formula  system  theory  remark  longitudinal surface stress along the 3.23 Å edge of the surface cell (negative if compressive) [N/m]  surface stress τ transverse to the 3.23 Å unit-cell edge (τ > 0 tensile) [N/m]  absolute in-plane shear surface stress parallel to the 3.23 Å cell edge [N/m]
(10-10)-cut slab of B4 (wurtzite, P63mc) ZnO with 4 cationic layers and vacuum on both sides  pristine surface  r²SCAN+rVV10  not checked against measurements  -1.59  -1.25  0.00